Calculated properties

C₁₈H₁₅BrO₃ (P2₁) by r2SCAN+rVV10 => electron effective mass along the a axis 3.0 m_0, electron effective mass me* along the b direction 13 m_0